Formula  Case  Functional  Average transverse effective charge Z*T of Si [e]  Average transverse effective charge Z*T of Hf [e]  Average transverse effective charge Z*T of Zr [e]  Average transverse effective charge Z*T of Ce [e]  Average transverse effective charge Z*T of O [e]
polar orthorhombic (Pca21) Hf0.5Zr0.5O2 with Si on 6.25% of the cation sites and Ce on 6.25% of the cation sites  unstressed, disorder represented by a single Hf14Zr14Si2Ce2O64 quasirandom cell  r2SCAN+rVV10  3.93  5.25  5.33  5.57  -2.61